Computed values

With DFT (r2SCAN), we obtain for Ga₅Sn in Cmmm a width of the hyperbolic frequency range of 0.00 eV and an average imaginary part of the interband relative permittivity (800–2500 nm) of 55.

With DFT (r2SCAN), we obtain for Nd₃ReO₇ in Cmcm a spacing between the uppermost valence band and the next one of like spin of 0.02 eV.

With DFT (r2SCAN), we obtain for WMoSi₄ in C2/m a formation enthalpy of -0.39 eV/atom.

With DFT (r2SCAN), we obtain for Mg3RhPd2 in P4/mmm an avg. Bader vol. (Mg) of 5.4 Å3, an avg. Bader vol. (Rh) of 25.4 Å3 and an avg. Bader vol. (Pd) of 25.2 Å3.

With DFT (r2SCAN), we obtain for Gd₂(BO₃)F₃ in P2₁/c an O 2p orbital occupancy per atom of 4.9, an O 2p-band center vs. VBM (occupied states) of -2.52 eV, a F 2p orbital occupancy per atom of 5.6 and a F 2p-band center vs. VBM (occupied states) of -3.30 eV.

With DFT (r2SCAN), we obtain for TbOsGa₃ in Pm3̄m a C11 of 200 GPa, a C12 of 99.3 GPa and a C44 of 89.1 GPa.

With DFT (r2SCAN), we obtain for La₂O₂(O₂) in C2/m a band-gap shift per unit pressure of 19.7 meV/GPa, a calculated band gap volume deformation potential of -2.51 eV, a calculated direct-gap volume deformation potential aV of -2.60 eV and a bulk modulus under hydrostatic loading of 127 GPa.

With r2SCAN+rVV10, we obtain for YAuS2 in R-3m an EFG tensor eigenvalue Vzz for Y of 2.40 ×10²¹ V/m², a (Vxx − Vyy)/Vzz at the Y site of 0.00, an EFG tensor eigenvalue Vzz for S of 7.26 ×10²¹ V/m², a (Vxx − Vyy)/Vzz at the S site of 0.00, a magnitude of the S quadrupole coupling constant of 12.2 MHz and a S NQR frequency ν_NQR (highest line) of 6.09 MHz.